Computed values

[r²SCAN+D3(BJ)] monoclinic Ga2In2SSe3 in Pm, #6, -1.2% biaxial strain in the (001) plane: hole conductivity effective mass (directional harmonic mean) = 0.337 m₀, E_strained − E_unstrained = 2.578 meV per atom, avg. in-plane stress (+ = tension) = -1.280 GPa
[PBEsol] trigonal SSe2Zn3 in P3m1, #156: hole conductivity effective mass (directional harmonic mean) = 0.319 m₀
[HSE06] scheelite LuNbO4 in I41/a, +1.6% biaxial strain in the (001) plane (remark: doubtful): hole conductivity effective mass (directional harmonic mean) = 2.086 m₀
[revTPSS] tetragonal CdKO2Rb in I4mm, #107: hole conductivity effective mass (directional harmonic mean) = 2.163 m₀
[rev-vdW-DF2] HfPtO4 in C2/m: hole conductivity effective mass (directional harmonic mean) = 1.701 m₀, structural energy difference relative to the I41md form = 163.4 meV per atom
[r²SCAN+SOC] monoclinic Ag4SSe3Te4Y4 in Pm, #6: hole conductivity effective mass (directional harmonic mean) = 0.441 m₀
[r2SCAN] monoclinic Al3Ba2GaSe8 in Pm, #6: hole conductivity effective mass (directional harmonic mean) = 0.857 m₀
[TASK] orthorhombic GeLiNO in Pmmn, #59 (remark: doubtful): hole conductivity effective mass (directional harmonic mean) = 0.770 m₀
[LDA] trigonal MgSr2Te3 in P-3m1, #164: hole conductivity effective mass (directional harmonic mean) = 0.299 m₀
[PBEsol] tetragonal Cs2F6LaNa in I4/m, #87, on the lattice of Rb2NaLaF6 (remark: doubtful): hole conductivity effective mass (directional harmonic mean) = 7.076 m₀
[LDA] monoclinic C16H24Br4CuN2 in C2, #5 (remark: doubtful): hole conductivity effective mass (directional harmonic mean) = 5.575 m₀
[optB88-vdW] triclinic C4H10Se in P1, #1, on the lattice of C4H10S: hole conductivity effective mass (directional harmonic mean) = 3.120 m₀